Calculated properties

## gaseous IrF4⁻, triplet, anion of: iridium tetrafluoride
ωB97X-D3(BJ) results
E_ZPE: 0.198 eV
harmonic wavenumber of the lowest-frequency vibration: 169 1/cm
maximum harmonic vibrational wavenumber: 625 1/cm

## rutile-phase TiO2 with 1 substitutional Zr on the Ti sublattice per 8-formula-unit supercell, single-domain (110)-oriented film, pseudomorphic on MoO2, Cm symmetry, axes of the ideal rutile cell with a ≤ b, at 0 K and constant strain
DFT-PBEsol results
remark: the same calculation in r2SCAN+rVV10 missed its lab check; for one orientation of the dopants; the cell is polar, so this may be a frozen ferroelectric's response; undoped rutile TiO2 comes out much too soft
smallest principal component of the static permittivity tensor: 31.9
intermediate principal static relative permittivity: 81.4
largest eigenvalue of the static dielectric tensor: 92.5

## CsCl-type NiAl(110)/12.1 N atoms per nm²/CsCl-type NiAl(110) junction, layers listed bottom to top, close-packed directions aligned
LDA + Landauer transport results
remark: the same calculation in r2SCAN missed its lab check on sharp joins of pure metals; an idealized interface; its magnetic state is unsure; a lower structure may exist
RA: 3.06 fΩ m²
average electron reflection coefficient: 75.9 %
area-normalized Landauer conductance: 0.2485 ×10¹⁵ S/m²

## (OH + H)/Si(100)-(2×1) (one pair per dimer, all OH on one side of the row), C atom (in C5H2F6O2; bonded to 2 C and O) of reacted hexafluoroacetylacetone (enol) (inserted into a surface Si-Si bond), at a coverage of 0.85/nm²
HSE06 ΔSCF on r2SCAN+rVV10 geometries results
remark: its lab check passed, but had no case like this; other products may be lower; less sure, as electrons probably drifted into a level that the hole pulls down
C 1s BE (vs. E_vac of the adsorbate-free surface, one-point calibration to experiment): 291.42 eV

## zincblende BN, sodium substitutional on boron (NaB), charge state +1, 3 unpaired electrons, free-carrier scattering neglected, defect concentration 1 × 10²⁰ cm⁻³
PBEsol (partly with r2SCAN force constants) + T-matrix and Boltzmann transport results
remark: the same calculation in r2SCAN missed its lab check on dopants that give free carriers; the defect's scattering is probably a little low; leaves out scattering by the defect's spin or reorientation; from a small supercell, whose images affect the defect strongly
decrease in the lattice contribution to the thermal conductivity at 300 K: 61 %
excess thermal resistivity at 300 K: 1.8 m K/kW

## Ruddlesden-Popper form of Sr3Hf2O7, (001) film at 0% biaxial strain, space group Cmc21
DFT-PBEsol results
remark: not checked against measurements
min. optical phonon freq. at Γ (24 atoms/cell, no NAC): 71 1/cm
maximum optical phonon frequency at Γ (24-atom cell, LO–TO splitting neglected): 801 1/cm

## RhAl (Pm-3m), randomly placed Rh vacancies, 2.8 per 100 lattice sites, or 6% of the Rh sites
DFT-PBEsol results
density ρ: 7.90 g/cm³
ΔV/V_0 vs. the defect-free crystal with equal site count (uncertainty ≥ 0.5 percentage points): -0.6 %

## bare Rh(111) surface, surface Rh atom (bonded to 9 Rh, and to C and Al of the adsorbate; 0.2 Å above the adsorbate-free surface's top heavy atom) beside intact adsorbed AlMeCl2, at a coverage of 1.01/nm²
r2SCAN ΔSCF on r2SCAN+rVV10 geometries results
remark: its lab check passed, but had no case like this
Rh 3d5/2 XPS peak position on a Fermi-referenced binding-energy scale calibrated with one measured line: 307.20 eV
Rh 3d5/2 chemical shift referenced to the substrate's own Rh 3d5/2 line: -0.01 eV
initial-state contribution to the substrate-referenced rhodium 3d5/2 binding-energy shift: -0.31 eV
Rh 3d5/2 XPS shift due to final-state effects, measured from the substrate's own peak: 0.30 eV